DFT results

| Formula | Space group | Case | Method | Remark | Surface energy γ [J/m2] | lab value |
|---|---|---|---|---|---|---|
| orthorhombic CoNiSi<sub>2</sub> | Pmm2 | (110) slab, slab thickness = 6.6 Å | PET-OMat-S (machine-learned potential) | - | 1.18 | - |
| Ru2GeSi | P21 | (001) surface, 4.8 Å film | DFT-PBEsol | - | 2.31 | - |
| tetragonal Hf<sub>2</sub>RuNi | P4/mmm | (110) slab, slab thickness = 9.1 Å | DFT-PBEsol | doubtful: it includes the strain energy of another functional's geometry | 2.19 | - |
| orthorhombic PtPd<sub>2</sub>Ni<sub>3</sub>Si<sub>3</sub> | Amm2 | (010) slab, slab thickness = 21.3 Å | DFT-PBEsol | doubtful: it includes the strain energy of another functional's geometry | 2.13 | - |
| C49 HfSi<sub>2</sub> | - | (001) slab, slab thickness = 7.3 Å | DFT-PBEsol | - | 1.74 | - |
| trigonal MgHgZnS<sub>3</sub> | P3m1 | (11-20) slab, slab thickness = 4.0 Å | PET-MAD-S 1.6 (machine-learned potential) | - | 0.29 | - |
| theta-Al2O3 | C2/m | (001) surface, 16.5 Å film | PBEsol+D3 | doubtful: it includes the strain energy of another functional's geometry | 2.23 | Al2O3 (phase not stated): mean surface energy = 0.905 J/m² (face) |
| rocksalt MgS | - | (001) slab, slab thickness = 15.5 Å | MACE-MPA-0 (machine-learned potential) | - | 0.38 | - |
| TlSe-type TlInTe2 | I4/mcm | (101) surface, 10.7 Å film | DFT-PBE | doubtful: it includes the strain energy of another functional's geometry | 0.31 | - |
| orthorhombic AlNbO<sub>4</sub> | Pnc2 | (010) slab, slab thickness = 6.9 Å | DFT (LDA) | doubtful: it includes the strain energy of another functional's geometry | 2.22 | - |
| InGaAl3As5 (100) | Imm2, No. 44 | 8.1 Å film | PBEsol+D3(BJ) | doubtful: it includes the strain energy of another functional's geometry | 1.00 | - |
| HfSiO4 | I41/amd | (110) surface, 6.9 Å film | DFT-PBEsol | doubtful: it includes the strain energy of another functional's geometry | 1.50 | - |
| monoclinic Ba<sub>2</sub>Bi<sub>2</sub>O<sub>2</sub>Se<sub>3</sub> | C2/m | (010) slab, slab thickness = 6.2 Å | DFT-PBEsol | - | 0.78 | - |
| InAlSb2 | R3m | (11-20) surface, 4.5 Å film | PET-MAD-S 1.6+D3(BJ) (machine-learned potential) | - | 0.56 | - |
| epsilon-In<sub>2</sub>S<sub>3</sub> | - | (0001) slab, slab thickness = 8.9 Å | DFT-PBE | - | 0.04 | - |
| monoclinic TiW<sub>2</sub> | C2/m | (100) slab, slab thickness = 3.9 Å | EAM (force field) | - | 2.31 | - |
| rhombohedral MgNiO<sub>2</sub> | R-3m | (10-10) slab, slab thickness = 3.5 Å | DFT-PBE | - | 1.53 | - |
| hexagonal PtTe | P6<sub>3</sub>/mmc | (10-10) slab, slab thickness = 7.3 Å | DFT (r2SCAN) | doubtful: it includes the strain energy of another functional's geometry | 0.31 | - |
| NiSi2 | I4/mcm | (100) surface, 11.0 Å film | DFT (r2SCAN) | - | 1.20 | - |
| orthorhombic GaAl<sub>2</sub>P<sub>2</sub>N | Imm2 | (100) slab, slab thickness = 7.2 Å | DFT (LDA) | doubtful: it includes the strain energy of another functional's geometry | 1.07 | - |
| cubic ZrN | - | (001) slab, slab thickness = 9.2 Å | DFT-PBEsol | doubtful: it includes the strain energy of another functional's geometry | 1.68 | - |
| cubic SnOS | P2<sub>1</sub>3 | (001) slab, slab thickness = 5.7 Å | MACE-MPA-0 (machine-learned potential) | - | 0.32 | - |
| tetragonal Sr<sub>2</sub>TiSnO<sub>6</sub> | I4/m | (100) slab, slab thickness = 8.5 Å | DFT-PBEsol | doubtful: it includes the strain energy of another functional's geometry | 1.23 | - |
| orthorhombic CoB | Pnma | (001) slab, slab thickness = 5.8 Å | SevenNet-0 (machine-learned potential) | - | 2.69 | - |